We ran hybrid DFT (HSE06) on CrMnRbSe₂ [I4̄m2] and found that its formation enthalpy is -1.06 eV atom⁻¹. When TmTlTe₂ [R3̄m] is calculated with DFT (PBE), the formation enthalpy is -1.03 eV atom⁻¹. When ice XI (H₂O) is calculated with DFT (r2SCAN), the formation enthalpy is -1.05 eV atom⁻¹. When H2O (ice, P63/mmc) is measured, the formation enthalpy is -70.4 kcal/mol (273 K, at 0 C, from gaseous H2 and O2). We ran HSEsol on TlNaTe₂ [I4/mcm] and found that its formation enthalpy is -0.49 eV atom⁻¹. When Bi₂Zn₂Ba [Pnma] is calculated with DFT (r2SCAN), the formation enthalpy is -0.49 eV atom⁻¹. We ran DFT (r2SCAN) on In₄SbAs₃ [Pmm2] and found that its formation enthalpy is -0.34 eV atom⁻¹. When SmKS₂ [R3̄m] is calculated with DFT (PBE), the formation enthalpy is -1.88 eV atom⁻¹. When Ta₃Ti₂C₄F [P3m1] is calculated with r²SCAN+rVV10, the formation enthalpy is -1.23 eV atom⁻¹. When AlRe₂ [I4/mmm] is calculated with DFT (PBE), the formation enthalpy is -0.25 eV atom⁻¹. When AlZn₂LiTe₄ [I4̄] is calculated with HSEsol, the formation enthalpy is -0.70 eV atom⁻¹. We ran DFT (PBEsol) on AlGaFe₂ [Fm3̄m] and found that its formation enthalpy is -0.22 eV atom⁻¹. When Co₂MgCaH₆ [P4/mmm] is calculated with DFT (r2SCAN), the formation enthalpy is -0.35 eV atom⁻¹. We ran r²SCAN+D4 on SOCl₂ [P1̄] and found that its formation enthalpy is -0.68 eV atom⁻¹. When VAs [P6₃/mmc] is calculated with DFT (PBEsol), the formation enthalpy is -0.53 eV atom⁻¹. When Na2BeF4 [P-3m1] is calculated with DFT (r2SCAN), the formation enthalpy is -3.20 eV atom⁻¹. We ran DFT (r2SCAN) on Rh₃LaSi₂ [P6/mmm] and found that its formation enthalpy is -1.07 eV atom⁻¹. We ran DFT (PBE) on NiSc₅Si₄ [Cmcm] and found that its formation enthalpy is -0.77 eV atom⁻¹. When Os₄PaB₄ [P4₂/n] is calculated with DFT (PBEsol), the formation enthalpy is -0.36 eV atom⁻¹. We ran r²SCAN+rVV10 on Sm₂BaTe₄ [Pnma] and found that its formation enthalpy is -1.85 eV atom⁻¹. We ran r²SCAN+rVV10 on PtPoO₄ [P2/c] and found that its formation enthalpy is -0.83 eV atom⁻¹. We ran r²SCAN+U on tavorite LiVPO₄F and found that its formation enthalpy is -2.74 eV atom⁻¹. We ran r²SCAN+rVV10 on NiMgTl₂Cl₆ [P4/mmm] and found that its formation enthalpy is -1.49 eV atom⁻¹. When Zn₄KSb₃O₁₂ [R3] is calculated with DFT (r2SCAN), the formation enthalpy is -1.68 eV atom⁻¹. When Ga₄Ni₄Ca₃ [I4̄3m] is calculated with DFT (r2SCAN), the formation enthalpy is -0.51 eV atom⁻¹. We ran DFT (r2SCAN) on Pt₂K₃O₄ [Cmcm] and found that its formation enthalpy is -1.21 eV atom⁻¹. When CoTl₂Br₄ [P2₁/m] is calculated with r²SCAN+rVV10, the formation enthalpy is -0.82 eV atom⁻¹. We ran hybrid DFT (HSE06) on ZnPb₂F₆ [P2₁/c] and found that its formation enthalpy is -2.42 eV atom⁻¹. When Ni₈La [C2/m] is calculated with DFT (r2SCAN), the formation enthalpy is -0.05 eV atom⁻¹. When KYbSi2O6 [C2/c] is calculated with DFT (r2SCAN), the formation enthalpy is -3.06 eV atom⁻¹. We ran DFT (r2SCAN) on NaAgO2 [C2/m] and found that its formation enthalpy is -0.77 eV atom⁻¹. When PbF₄ [I4₁/amd] is calculated with r²SCAN+rVV10, the formation enthalpy is -2.11 eV atom⁻¹. In experiments on PbF4 (I4/mmm), the formation enthalpy is -225 kcal/mol, or -1.95 eV/atom (298 K). We ran r²SCAN+U on RuNiKO₄ [P1̄] and found that its formation enthalpy is -1.42 eV atom⁻¹.